Computed values

transition-state theory with Eckart tunneling on CCSD(T)//ωB97X-D3(BJ) run on addition reaction MoO2Br2 + HF → MoO(OH)Br2F in the gas phase (remark: not checked against measurements; may be far slower at low pressure; its basis overbinds saddles with such heavy atoms, so the barrier is probably too low) finished: log10(k∞/cm³ molecule⁻¹ s⁻¹) at 100 °C = -23.1, log10(k∞/cm³ molecule⁻¹ s⁻¹) at 200 °C = -21.1, log10(k∞/cm³ molecule⁻¹ s⁻¹) at 300 °C = -19.7, log10(k∞/cm³ molecule⁻¹ s⁻¹) at 400 °C = -18.7
transition-state theory with Eckart tunneling on PBE0-D3(BJ)//ωB97X-D3(BJ) run on reaction of Sn(CH3O)Cl3 with CH3OH to form Sn(CH3O)2Cl2 and HCl in the gas phase (remark: the same calculation in ωB97M-V missed its lab check on rates) finished: log10(k∞/cm³ molecule⁻¹ s⁻¹) at 100 °C = -20.4, log10(k∞/cm³ molecule⁻¹ s⁻¹) at 200 °C = -19.2, log10(k∞/cm³ molecule⁻¹ s⁻¹) at 300 °C = -18.4, log10(k∞/cm³ molecule⁻¹ s⁻¹) at 400 °C = -17.8
transition-state theory with Eckart tunneling on CCSD(T)//ωB97X-D3(BJ) run on reaction of SnHCl3 with H2 to form SnH2Cl2 and HCl in the gas phase (remark: the same calculation in ωB97M-V missed its lab check on rates; its basis overbinds saddles with such heavy atoms, so the barrier is probably too low) finished: log10(k∞/cm³ molecule⁻¹ s⁻¹) at 100 °C = -38.3, log10(k∞/cm³ molecule⁻¹ s⁻¹) at 200 °C = -32.6, log10(k∞/cm³ molecule⁻¹ s⁻¹) at 300 °C = -28.9, log10(k∞/cm³ molecule⁻¹ s⁻¹) at 400 °C = -26.3
transition-state theory with Eckart tunneling on PW6B95-D3(BJ)//ωB97X-D3(BJ) run on exchange reaction PtHCl(CO)2(g) + SiH4(g) → PtH2(CO)2(g) + SiH3Cl(g) (remark: not checked against measurements) finished: log10(k∞/cm³ molecule⁻¹ s⁻¹) at 100 °C = -23.9, log10(k∞/cm³ molecule⁻¹ s⁻¹) at 200 °C = -21.7, log10(k∞/cm³ molecule⁻¹ s⁻¹) at 300 °C = -20.3, log10(k∞/cm³ molecule⁻¹ s⁻¹) at 400 °C = -19.2
transition-state theory with Eckart tunneling on PW6B95-D3(BJ)//ωB97X-D3(BJ) run on gas-phase abstraction Ru(cymene)(tmm) + F → Ru(cyclo[C(C(CH3)2)CHCHC(CH3)CHCH])(tmm) + HF, cymene: p-cymene, tmm: trimethylenemethane (remark: not checked against measurements; in ωB97M-V at 300 °C it's limited by collisions, so only an upper bound; overstated, as the saddle lies below the reactants) finished: log10(k∞/cm³ molecule⁻¹ s⁻¹) at 100 °C = -9.3, log10(k∞/cm³ molecule⁻¹ s⁻¹) at 200 °C = -9.2, log10(k∞/cm³ molecule⁻¹ s⁻¹) at 300 °C = -9.2, log10(k∞/cm³ molecule⁻¹ s⁻¹) at 400 °C = -9.2
transition-state theory with Eckart tunneling on PBE0-D3(BJ)//ωB97X-D3(BJ) run on gas-phase protolysis Ni(EtCp)2 + HCOOH → Ni(EtCp)(HCOO) + EtCpH, EtCpH: 1-ethylcyclopentadiene (remark: the same calculation in ωB97M-V missed its lab check on rates) finished: log10(k∞/cm³ molecule⁻¹ s⁻¹) at 100 °C = -21.7, log10(k∞/cm³ molecule⁻¹ s⁻¹) at 200 °C = -20.3, log10(k∞/cm³ molecule⁻¹ s⁻¹) at 300 °C = -19.4, log10(k∞/cm³ molecule⁻¹ s⁻¹) at 400 °C = -18.7
transition-state theory with Eckart tunneling on r2SCAN-D4//ωB97X-D3(BJ) run on reaction of Nb(CH3O)2Cl3 with CH3OH to form Nb(CH3O)3Cl2 and HCl in the gas phase (remark: the same calculation in ωB97M-V missed its lab check on rates) finished: log10(k∞/cm³ molecule⁻¹ s⁻¹) at 100 °C = -13.4, log10(k∞/cm³ molecule⁻¹ s⁻¹) at 200 °C = -13.6, log10(k∞/cm³ molecule⁻¹ s⁻¹) at 300 °C = -13.8, log10(k∞/cm³ molecule⁻¹ s⁻¹) at 400 °C = -13.8
transition-state theory with Eckart tunneling on r2SCAN-D4//ωB97X-D3(BJ) run on the gas-phase ligand exchange NbH3F2 + SiH4 → NbH4F + SiH3F (remark: not checked against measurements) finished: log10(k∞/cm³ molecule⁻¹ s⁻¹) at 100 °C = -26.1, log10(k∞/cm³ molecule⁻¹ s⁻¹) at 200 °C = -23.4, log10(k∞/cm³ molecule⁻¹ s⁻¹) at 300 °C = -21.7, log10(k∞/cm³ molecule⁻¹ s⁻¹) at 400 °C = -20.4
transition-state theory with Eckart tunneling on PBE0-D3(BJ)//ωB97X-D3(BJ) run on exchange reaction SnCl4(g) + SiH(CH3)3(g) → SnHCl3(g) + SiCl(CH3)3(g) (remark: not checked against measurements) finished: log10(k∞/cm³ molecule⁻¹ s⁻¹) at 100 °C = -28.5, log10(k∞/cm³ molecule⁻¹ s⁻¹) at 200 °C = -25.5, log10(k∞/cm³ molecule⁻¹ s⁻¹) at 300 °C = -23.6, log10(k∞/cm³ molecule⁻¹ s⁻¹) at 400 °C = -22.2
transition-state theory with Eckart tunneling on ωB97M-V//ωB97X-D3(BJ) run on reaction Si(CH3)2(N(CH3)2)(OH)(g) + H2O(g) → Si(CH3)(N(CH3)2)(OH)2(g) + CH4(g) (remark: this method missed its lab check on rates) finished: log10(k∞/cm³ molecule⁻¹ s⁻¹) at 100 °C = -39.0, log10(k∞/cm³ molecule⁻¹ s⁻¹) at 200 °C = -34.0, log10(k∞/cm³ molecule⁻¹ s⁻¹) at 300 °C = -30.7, log10(k∞/cm³ molecule⁻¹ s⁻¹) at 400 °C = -28.3
transition-state theory with Eckart tunneling on PBE0-D3(BJ)//ωB97X-D3(BJ) run on Ir(acac)(CO)2(g) + HBr(g) → IrBr(CO)2(g) + Hacac(g), Hacac: acetylacetone (enol), acac: acetylacetonate (remark: the same calculation in ωB97M-V missed its lab check on rates) finished: log10(k∞/cm³ molecule⁻¹ s⁻¹) at 100 °C = -21.5, log10(k∞/cm³ molecule⁻¹ s⁻¹) at 200 °C = -19.8, log10(k∞/cm³ molecule⁻¹ s⁻¹) at 300 °C = -18.7, log10(k∞/cm³ molecule⁻¹ s⁻¹) at 400 °C = -17.9
transition-state theory with Eckart tunneling on ωB97M-V//ωB97X-D3(BJ) run on exchange reaction Sn(CH3)4(g) + Si2H6(g) → SnH(CH3)3(g) + CH3SiH2SiH3(g) (remark: not checked against measurements) finished: log10(k∞/cm³ molecule⁻¹ s⁻¹) at 100 °C = -48.6, log10(k∞/cm³ molecule⁻¹ s⁻¹) at 200 °C = -41.3, log10(k∞/cm³ molecule⁻¹ s⁻¹) at 300 °C = -36.5, log10(k∞/cm³ molecule⁻¹ s⁻¹) at 400 °C = -33.1
transition-state theory with Eckart tunneling on ωB97M-V//ωB97X-D3(BJ) run on reaction of Pt(CH2CHCH2)2 with CH3SH to form Pt(CH2CHCH2)(CH3S) and CH3CHCH2 in the gas phase (remark: this method missed its lab check on rates) finished: log10(k∞/cm³ molecule⁻¹ s⁻¹) at 100 °C = -16.6, log10(k∞/cm³ molecule⁻¹ s⁻¹) at 200 °C = -16.2, log10(k∞/cm³ molecule⁻¹ s⁻¹) at 300 °C = -15.9, log10(k∞/cm³ molecule⁻¹ s⁻¹) at 400 °C = -15.6
transition-state theory with Eckart tunneling on PW6B95-D3(BJ)//ωB97X-D3(BJ) run on gas-phase ligand exchange PtH2(CH3)Cp + SiH4 → PtH3Cp + SiH3CH3 (remark: not checked against measurements; part of the path wasn't followed, so the barrier may be higher; a far lower saddle may exist) finished: log10(k∞/cm³ molecule⁻¹ s⁻¹) at 100 °C = -39.4, log10(k∞/cm³ molecule⁻¹ s⁻¹) at 200 °C = -34.0, log10(k∞/cm³ molecule⁻¹ s⁻¹) at 300 °C = -30.4, log10(k∞/cm³ molecule⁻¹ s⁻¹) at 400 °C = -27.9
transition-state theory with Eckart tunneling on r2SCAN-D4//ωB97X-D3(BJ) run on exchange reaction Al(CH3)2Cl(g) + SiF4(g) → Al(CH3)ClF(g) + SiF3CH3(g) (remark: not checked against measurements) finished: log10(k∞/cm³ molecule⁻¹ s⁻¹) at 100 °C = -19.9, log10(k∞/cm³ molecule⁻¹ s⁻¹) at 200 °C = -18.8, log10(k∞/cm³ molecule⁻¹ s⁻¹) at 300 °C = -18.1, log10(k∞/cm³ molecule⁻¹ s⁻¹) at 400 °C = -17.6
transition-state theory with Eckart tunneling on CCSD(T)//ωB97X-D3(BJ) (ωB97X-V for some structures) run on formation of W(GeH2F)F5 from WF6 and GeH2 via gas-phase insertion (remark: the same calculation in ωB97M-V missed its lab check on rates; may be far slower at low pressure; its basis overbinds saddles with such heavy atoms, so the barrier is probably too low) finished: log10(k∞/cm³ molecule⁻¹ s⁻¹) at 100 °C = -15.9, log10(k∞/cm³ molecule⁻¹ s⁻¹) at 200 °C = -15.2, log10(k∞/cm³ molecule⁻¹ s⁻¹) at 300 °C = -14.7, log10(k∞/cm³ molecule⁻¹ s⁻¹) at 400 °C = -14.4